{"compound": "Sr2ZnO2I2", "space_group": "C2/m", "system": "Cd_{Zn} center, substituted fraction x = 1/6", "method": "r2SCAN+D3(BJ)-ATM", "calculated widest gap near the Fermi level [eV]": 3.746, "calculated gap between filled and empty levels [eV]": 3.746}
{"compound": "WN2 (tungsten dinitride)", "space_group": "P6422", "system": "(11-20)-oriented surface, film thickness 9.7 Å", "method": "LDA", "remark": "doubtful: it includes the strain energy of another functional's geometry", "surface energy [J/m2]": 2.76}
{"compound": "YAsSe", "space_group": "Pnma", "system": "(010) surface, 7.7 Å film", "method": "WC", "ionization potential [eV]": 4.93}
{"compound": "MnS", "space_group": "Cmc21", "system": "N substituting for S, 1 in 16", "method": "LDA", "net spin moment of the cell [μB]": 0.997, "largest spin moment on one atom [μB]": 3.874}
{"compound": "In2Ga3AlAs6", "space_group": "Pmm2", "system": "Sn_{As} center (site 4 of 4), substituted fraction x = 1/12", "method": "BEEF-vdW", "remark": "doubtful: it includes the strain energy of another functional's geometry", "substitution energy [eV]": 1.30}
{"compound": "(010)-oriented FeRhS4 surface", "space_group": "P21/c", "system": "film thickness 8.2 Å", "method": "r2SCAN", "remark": "doubtful: it includes the strain energy of another functional's geometry", "surface energy [J/m2]": 0.62}
{"compound": "(100)-oriented RaSr2F6 surface", "space_group": "I4/mmm", "system": "film thickness 4.2 Å", "method": "PBEsol", "surface energy [J/m2]": 0.43}
{"compound": "NiCu4", "system": "film with its surfaces parallel to the (110) planes, roughly 8 Å in thickness, a {210} face of the cubic parent, outermost copper substituted with ruthenium", "method": "HSE06", "density of states within about 0.2 eV of the Fermi level [states/eV per atom]": 0.360, "spin polarisation near the Fermi level [%]": -26.83, "largest spin moment on one atom [μB]": 2.100}
{"compound": "Pb3Zr2TiO9", "space_group": "P3m1", "system": "neutral V_{Zr} center (site 2 of 2), periodic cell with 30 atoms", "method": "r2SCAN", "remark": "doubtful: the moment doesn't fit the electron count, so bands are partly filled on this k-mesh", "net spin moment of the cell [μB]": 3.44, "largest spin moment on one atom [μB]": 0.977}
{"compound": "(110)-oriented LiTaCoGa surface", "space_group": "F-43m", "system": "film thickness 4.1 Å", "method": "PBEsol", "calculated band gap [eV]": 0.00}
{"compound": "Y2ScNiCu2Al3", "space_group": "Amm2", "system": "Au substituting for Cu, 1 in 8", "method": "r2SCAN", "substitution energy [eV]": -1.11}
{"compound": "LaYZn2In2", "space_group": "P-3m1", "method": "PBEsol", "lowest optical phonon at the zone centre (negative if imaginary) [cm⁻¹]": -66.42}
{"compound": "Fr4HgAsP", "space_group": "P21/m", "method": "r2SCAN", "formation energy [eV/atom]": -0.47}
{"compound": "PdCuAl2", "space_group": "P4/mmm", "system": "neutral V_{Al} center, periodic cell with 32 atoms", "method": "r2SCAN", "mean outward shift of the defect site's first shell of neighbours [Å]": -0.013, "largest shift of a host atom [Å]": 0.046}
{"compound": "Ba2SrY3Ag3In3", "space_group": "Imm2", "method": "PBEsol", "mean distance from Ba to its 8 nearest neighbours [Å]": 3.379}
{"compound": "Ti6C3SO", "space_group": "C2", "method": "PBEsol+DMFT", "largest lasting moment of a d shell in the paramagnet [μB]": 0.102, "largest instantaneous moment of a d shell [μB]": 1.553, "mass enhancement of the quasiparticles": 1.161}
{"compound": "4H-barium ruthenium trioxide", "system": "Ca_{Ba} center (site 1 of 2), substituted fraction x = 1/8", "method": "r2SCAN", "lattice constant a [Å]": 5.705, "lattice constant c [Å]": 9.484, "change in volume per atom [%]": -1.002}
{"compound": "Al3B4N7", "space_group": "R3m", "system": "C_{N} center (site 5 of 7), dopant: C, 14.3%", "method": "r2SCAN", "calculated widest gap near the Fermi level [eV]": 0.652, "calculated gap between filled and empty levels [eV]": 0.000}
{"compound": "Zn3Al2Sn3N8", "space_group": "Pm", "system": "neutral V_{N} center (site 3 of 8), periodic cell with 32 atoms", "method": "HSE06", "density of states within about 0.4 eV of the Fermi level [states/eV per atom]": 0.076}
{"compound": "TaSn3S8", "space_group": "P2/m", "system": "neutral S vacancy (site 2 of 4), 24-atom cell", "method": "r2SCAN+rVV10", "density of states within about 0.4 eV of the Fermi level [states/eV per atom]": 0.178}
{"compound": "Zr3Ir2NiZnAl2", "space_group": "Amm2", "method": "PBEsol", "lowest optical phonon at the zone centre (negative if imaginary) [cm⁻¹]": 112.1}
{"compound": "NiSn", "space_group": "P63/mmc", "method": "r2SCAN", "density of states within about 0.2 eV of the Fermi level [states/eV per atom]": 0.494, "mean Fermi velocity [10⁵ m/s]": 7.312}
{"compound": "MgLa2Au3Ga4", "space_group": "P-4m2", "system": "neutral C_{i} center, periodic cell with 30 atoms", "method": "r2SCAN", "largest shift of a host atom [Å]": 0.221}
{"compound": "Ru3GaAl2", "space_group": "Cmmm", "system": "(010) surface, 6.3 Å film", "method": "HSE06", "remark": "doubtful: it includes the strain energy of another functional's geometry", "surface energy [J/m2]": 2.48}
{"compound": "Sn3Si4Ge7", "space_group": "Imm2", "system": "neutral Si_{Sn} center (site 1 of 3), periodic cell with 28 atoms", "method": "HSE06", "calculated widest gap near the Fermi level [eV]": 0.673, "calculated gap between filled and empty levels [eV]": 0.673}
{"compound": "ordered Ga0.8Al0.2Sb", "space_group": "F222", "system": "Ge_{Sb} center (site 3 of 3), substituted fraction x = 1/15", "method": "r2SCAN", "substitution energy [eV]": 0.25}
{"compound": "Hf2GaC", "space_group": "P63/mmc", "method": "PBEsol", "density of states within about 0.4 eV of the Fermi level [states/eV per atom]": 0.315}
{"compound": "Zr2TiAu", "space_group": "P4/mmm", "method": "LDA", "density of states within about 0.2 eV of the Fermi level [states/eV per atom]": 0.917, "mean Fermi velocity [10⁵ m/s]": 2.571}
{"compound": "ordered Ga0.6Al0.4P0.8Sb0.2", "space_group": "Imm2", "system": "neutral P_{Ga} center (site 1 of 3), periodic cell with 50 atoms", "method": "HSE06", "mean outward shift of the defect site's first shell of neighbours [Å]": 0.019, "largest shift of a host atom [Å]": 0.174}
{"compound": "TaTe2 (tantalum(IV) telluride)", "space_group": "R3m", "system": "nanosheet, 1 monolayer", "method": "PET-OMAD-S (machine-learned potential)", "remark": "doubtful: it includes the strain energy of another functional's geometry", "formation energy [eV/atom]": -0.32}
{"compound": "Li2TeI6", "system": "Sb substituting for Te in a sheet, 1 in 7", "method": "HISS", "ionization potential [eV]": 6.76}
{"compound": "rutile SnO2", "space_group": "P42/mnm", "system": "Zr substituting for Sn, 12.5% Zr", "method": "HSE06", "lattice constant a [Å]": 4.770, "lattice constant c [Å]": 3.197, "mean distance from the doped site to its 6 nearest neighbours [Å]": 2.088, "change in volume per atom [%]": 0.897}